Calculations on Nb5B2P (I4/mcm, tetragonal) with DFT (r2SCAN) yield a free-carrier plasma energy without interband screening of 3.27 eV, a lowest plasmon energy ħω_pl of 22.02 eV, a percentage of solar radiation absorbed by an opaque slab of 43 %, a visible light transmittance of a 10 nm film of 21 %, a spectral extent of optical hyperbolicity of 0.00 eV and an average interband contribution to Im(ε) in the 800–2500 nm range of 42.